Simulation summary

## (101) surface of α-cristobalite SiO2 with 4.9 Q³ silanols/nm², band of the bend of OH bonded to Si (mixed with the Si-O stretch of OH bonded to Si; motion of the slab's own bonds; 2 modes per cell) at the reacting site after the step O-Mo(NMe2)3* → O-MoH(NMe2)2* + MeN=CH2 (earlier: Mo(NMe2)4 binds at O-H and loses NMe2 as HNMe2), 1.6 nm² supercell
r²SCAN+rVV10 results
remark: such values missed their lab check in r2SCAN+rVV10; the product may have lower forms
harmonic wavenumber of the band's lowest mode: 999 cm-1
harmonic wavenumber of the band's highest mode: 1010 cm-1